amorphous InGaZnO_x (In/Ga/Zn molar ratio 2/1/1), O atom (neighbours Ga at 1.86 Å (which has 4 O), Ga at 1.90 Å (3 O), Zn at 1.99 Å (4 O); 3.15 Å from the defect) at an O vacancy with one H 2.6 Å away (charge -1; as H on metal; the missing O was bonded to 1 In, 1 Ga and 2 Zn; the metals nearest to the vacant site are Ga at 1.6 Å, In at 1.7 Å, Zn at 2.2 Å, Zn at 2.3 Å and Zn at 3.6 Å) by r2SCAN (remark: not checked against measurements; a learned potential made the glass; metals trap two of the electrons, and in HSE06 such forms are almost never as stable as charge +1; without the cell's charged background, about 0.2 eV higher per unit of positive charge; with the core hole its sign may differ) => initial-state O 1s binding-energy shift (relative to its element's mean in the defect-free film) 0.16 eV, initial-state O 1s binding-energy shift (relative to the same atom without the defect) -0.42 eV
non-crystalline In-Ga oxide of metal composition In:Ga = 1:1, O atom (bonded to 2 In and 2 Ga; 3.89 Å from the defect) at an O vacancy holding two H (charge +2; as one H on metal and a hydroxyl; the missing O was bonded to 2 In and 2 Ga; nearest metals Ga at 2.0 Å, In at 2.3 Å, Ga at 2.3 Å, In at 3.0 Å and In at 3.3 Å) by r2SCAN (remark: not checked against measurements; a learned potential made the glass; without the cell's charged background, about 0.2 eV higher per unit of positive charge; with the core hole its sign may differ) => initial-state O 1s binding-energy shift (relative to its element's mean in the defect-free film) 0.48 eV, initial-state O 1s binding-energy shift (relative to the same atom without the defect) 0.04 eV
amorphous InGaZnO_x (In/Ga/Zn molar ratio 5/1/6), O atom (bonded to 2 In and 2 Zn; 3.31 Å from the defect) at an O vacancy holding two H (charge +2; as one H on metal and a hydroxyl; the missing O was bonded to 2 In and 1 Ga; nearest metals Ga at 1.8 Å, In at 2.3 Å, In at 2.4 Å, Zn at 3.4 Å and Zn at 3.7 Å) by r2SCAN (remark: not checked against measurements; a learned potential made the glass; without the cell's charged background, about 0.2 eV higher per unit of positive charge; with the core hole its sign may differ) => initial-state O 1s binding-energy shift (relative to its element's mean in the defect-free film) 0.21 eV, initial-state O 1s binding-energy shift (relative to the same atom without the defect) -0.02 eV
non-crystalline Ga-Zn oxide of metal composition Ga:Zn = 5:1, O atom (bonded to 4 Ga; 3.18 Å from the defect) at interstitial H (charge +1; as a hydroxyl; nearest metals Ga at 2.3 Å, Ga at 2.4 Å, Ga at 2.7 Å, Ga at 2.9 Å and Ga at 3.1 Å) by r2SCAN (remark: not checked against measurements; a learned potential made the glass; without the cell's charged background, about 0.2 eV higher per unit of positive charge; with the core hole its sign may differ) => initial-state O 1s binding-energy shift (relative to its element's mean in the defect-free film) 0.88 eV, initial-state O 1s binding-energy shift (relative to the same atom without the defect) -0.03 eV
non-crystalline In-Zn oxide of metal composition In:Zn = 2:1, O atom (bonded to 3 In and 1 Zn; 3.41 Å from the defect) at an O vacancy holding two H (charge 0; as two H on metals; the missing O was bonded to 1 In and 2 Zn; nearest metals Zn at 2.0 Å, In at 2.1 Å, Zn at 2.3 Å, In at 3.4 Å and In at 3.4 Å) by r2SCAN (remark: not checked against measurements; a learned potential made the glass; with the core hole its sign may differ) => initial-state O 1s binding-energy shift (relative to its element's mean in the defect-free film) 0.40 eV, initial-state O 1s binding-energy shift (relative to the same atom without the defect) 0.33 eV
amorphous In-Zn oxide (In:Zn = 1:5), O atom (bonded to 1 In and 3 Zn; 3.55 Å from the defect) at an O vacancy holding one H (charge +1; as H on metal; the missing O was bonded to 2 In and 1 Zn; nearest metals Zn at 2.0 Å, In at 2.1 Å, In at 2.5 Å, Zn at 2.8 Å and Zn at 3.2 Å) by r2SCAN (remark: not checked against measurements; a learned potential made the glass; without the cell's charged background, about 0.2 eV higher per unit of positive charge; with the core hole its sign may differ) => initial-state O 1s binding-energy shift (relative to its element's mean in the defect-free film) -0.05 eV, initial-state O 1s binding-energy shift (relative to the same atom without the defect) 0.07 eV
low-density amorphous InGaZnO4 (4.75 g/cm³), O atom (bonded to 2 In, 1 Ga and 1 Zn; 3.28 Å from the defect) at two interstitial H from a split H2 (charge 0; as one H on metal and a hydroxyl; the metals nearest to either H are Zn at 1.6 Å, Ga at 2.5 Å, Zn at 2.5 Å, Ga at 3.2 Å and In at 3.7 Å) by r2SCAN (remark: not checked against measurements; a learned potential made the glass; with the core hole its sign may differ) => initial-state O 1s binding-energy shift (relative to its element's mean in the defect-free film) -0.02 eV, initial-state O 1s binding-energy shift (relative to the same atom without the defect) 0.10 eV
non-crystalline Ga-Zn oxide of metal composition Ga:Zn = 2:1, O atom (bonded to 2 Ga and 1 Zn; 2.72 Å from the defect) at interstitial H (charge -1; as H on metal; nearest metals Ga at 1.5 Å, Ga at 2.5 Å, Ga at 2.8 Å, Ga at 3.0 Å and Ga at 3.1 Å) by r2SCAN (remark: not checked against measurements; a learned potential made the glass; usually not the lowest form at this charge; without the cell's charged background, about 0.2 eV higher per unit of positive charge; with the core hole its sign may differ) => initial-state O 1s binding-energy shift (relative to its element's mean in the defect-free film) 0.10 eV, initial-state O 1s binding-energy shift (relative to the same atom without the defect) 0.08 eV
non-crystalline Ga-Zn oxide of metal composition Ga:Zn = 1:1, O atom (neighbours Ga at 1.82 Å (which has 4 O), Ga at 1.83 Å (4 O), Zn at 2.05 Å (3 O); 2.93 Å from the defect) at an O vacancy holding two H (charge 0; as two H on metals; the missing O was bonded to 2 Ga and 1 Zn; nearest metals Ga at 1.7 Å, Ga at 2.0 Å, Zn at 2.4 Å, Zn at 3.0 Å and Zn at 3.3 Å) by r2SCAN (remark: not checked against measurements; a learned potential made the glass; with the core hole its sign may differ) => initial-state O 1s binding-energy shift (relative to its element's mean in the defect-free film) 0.17 eV, initial-state O 1s binding-energy shift (relative to the same atom without the defect) 1.00 eV
In2O3 (amorphous), O atom (bonded to 4 In; 2.72 Å from the defect) at interstitial H (charge -1; as a hydroxyl; nearest metals In at 2.4 Å, In at 2.6 Å, In at 2.6 Å, In at 2.9 Å and In at 2.9 Å) by r2SCAN (remark: not checked against measurements; a learned potential made the glass; it may ionize in a larger cell; metals trap two of the electrons, and in HSE06 such forms are almost never as stable as charge +1; includes a lasting rearrangement of the glass; without the cell's charged background, about 0.2 eV higher per unit of positive charge; with the core hole its sign may differ) => initial-state O 1s binding-energy shift (relative to its element's mean in the defect-free film) 0.29 eV, initial-state O 1s binding-energy shift (relative to the same atom without the defect) 0.07 eV
amorphous InGaZnO_x (In/Ga/Zn molar ratio 1/1/2), O atom (bonded to 2 In and 2 Zn; 3.30 Å from the defect) at an O vacancy holding one H (charge +1; as H on metal; the missing O was bonded to 1 In, 1 Ga and 2 Zn; nearest metals Ga at 1.8 Å, Zn at 2.2 Å, In at 2.5 Å, Zn at 2.9 Å and Ga at 3.2 Å) by r2SCAN (remark: not checked against measurements; a learned potential made the glass; without the cell's charged background, about 0.2 eV higher per unit of positive charge; with the core hole its sign may differ) => initial-state O 1s binding-energy shift (relative to its element's mean in the defect-free film) 0.06 eV, initial-state O 1s binding-energy shift (relative to the same atom without the defect) -0.01 eV
non-crystalline In-Ga oxide of metal composition In:Ga = 1:5, O atom (bonded to 1 In and 2 Ga; 2.99 Å from the defect) at an O vacancy holding one H (charge +1; as H on metal; the missing O was bonded to 3 Ga; nearest metals Ga at 1.9 Å, Ga at 2.2 Å, Ga at 2.5 Å, Ga at 3.4 Å and Ga at 3.4 Å) by r2SCAN (remark: not checked against measurements; a learned potential made the glass; includes a lasting rearrangement of the glass; without the cell's charged background, about 0.2 eV higher per unit of positive charge; with the core hole its sign may differ) => initial-state O 1s binding-energy shift (relative to its element's mean in the defect-free film) -0.18 eV, initial-state O 1s binding-energy shift (relative to the same atom without the defect) 0.53 eV
amorphous InGaZnO_x (In/Ga/Zn molar ratio 5/1/3), O atom (neighbours Zn at 1.95 Å (which has 4 O), In at 2.10 Å (5 O), In at 2.20 Å (5 O), In at 2.37 Å (6 O); 1.8 Å from the defect) at an O vacancy (charge +2; the missing O was bonded to 2 In and 2 Zn; nearest metals Zn at 1.8 Å, Zn at 2.0 Å, In at 2.4 Å, In at 2.4 Å and Ga at 3.1 Å) by r2SCAN (remark: not checked against measurements; a learned potential made the glass; includes a lasting rearrangement of the glass; without the cell's charged background, about 0.2 eV higher per unit of positive charge; with the core hole its sign may differ) => initial-state O 1s binding-energy shift (relative to its element's mean in the defect-free film) 0.34 eV, initial-state O 1s binding-energy shift (relative to the same atom without the defect) 0.82 eV
Ga2O3 (amorphous), O atom (bonded to 3 Ga; 2.77 Å from the defect) at an O vacancy with one H 2.1 Å away (charge -1; as H on metal; the missing O was bonded to 3 Ga; the metals nearest to the vacant site are Ga at 1.4 Å, Ga at 1.6 Å, Ga at 2.2 Å, Ga at 3.2 Å and Ga at 3.6 Å) by r2SCAN (remark: not checked against measurements; a learned potential made the glass; metals trap two of the electrons; without the cell's charged background, about 0.2 eV higher per unit of positive charge; with the core hole its sign may differ) => initial-state O 1s binding-energy shift (relative to its element's mean in the defect-free film) -0.40 eV, initial-state O 1s binding-energy shift (relative to the same atom without the defect) -0.02 eV
amorphous InGaZnO_x (In/Ga/Zn molar ratio 1/2/1), O atom (bonded to 1 In, 1 Ga and 1 Zn; 3.67 Å from the defect) at interstitial H (charge -1; as H on metal; nearest metals In at 1.7 Å, Ga at 2.5 Å, Ga at 3.1 Å, Ga at 3.1 Å and In at 3.2 Å) by r2SCAN (remark: not checked against measurements; a learned potential made the glass; usually not the lowest form at this charge; without the cell's charged background, about 0.2 eV higher per unit of positive charge; with the core hole its sign may differ) => initial-state O 1s binding-energy shift (relative to its element's mean in the defect-free film) -0.41 eV, initial-state O 1s binding-energy shift (relative to the same atom without the defect) -0.09 eV
non-crystalline In-Zn oxide of metal composition In:Zn = 5:1, O atom (bonded to 3 In and 1 Zn; 3.32 Å from the defect) at an O vacancy (charge 0; the missing O was bonded to 4 In; nearest metals In at 1.9 Å, In at 1.9 Å, In at 2.3 Å, In at 2.4 Å and In at 3.8 Å) by r2SCAN (remark: not checked against measurements; a learned potential made the glass; it may ionize in a larger cell; with the core hole its sign may differ) => initial-state O 1s binding-energy shift (relative to its element's mean in the defect-free film) 0.04 eV, initial-state O 1s binding-energy shift (relative to the same atom without the defect) 0.13 eV